DFT results

crystal & case & functional & remark & Cu 2p3/2 BE (vs. E_F, one-point calibration to experiment) [eV] & E_B(Cu 2p3/2) − E_B(substrate Cu 2p3/2) [eV] & initial-state contribution to the Cu 2p3/2 core-level shift relative to the substrate peak [eV] & core-hole screening contribution to the Cu 2p3/2 BE shift relative to the substrate signal [eV] \\
\hline
bare Cu(111) slab & surface Cu atom (bonded to 9 Cu, and to N of the adsorbate; 0.2 Å above the adsorbate-free surface's top heavy atom; one of 2 alike) beside the adsorbed product of the step SiH3(NiPr2) → SiH3* + NiPr2*, areal coverage of 1.14 per square nanometer & r2SCAN ΔSCF on r2SCAN+rVV10 geometries & its lab check passed, but had no case like this; the product may have lower forms & 932.46 & -0.35 & -0.26 & -0.09 \\